DFT results

| Crystal | Symmetry | Method | Elastic Debye temperature [K] |
|---|---|---|---|
| Cd4Te3Se | P-43m | GGA-PBE | 161.9 |
| Mg3ZnO4 | Pm-3m | MACE-MPA-0 (machine-learned potential) | 744.5 |
| PtAu | P4/mmm | EAM (force field) | 191.9 |
| Sn2ZrTiO6 | R3m | GGA-PBEsol | 378.8 |
| Al2AsP | P-4m2 | GFN1-xTB (tight binding) | 393.0 |